DFT results

r2SCAN on HSE06 geometries gives Ta_Hf-Sn_Hf in monoclinic HfO2 (0 charge state, S = 1/2, symmetry close to C1) (remark: this charge is never the stable one) a net spin on all the Hf atoms of 0.07 electrons, a net spin on all the O atoms of 0.46 electrons, a net spin on all the Sn atoms of 0.35 electrons and a net spin on all the Ta atoms of 0.11 electrons.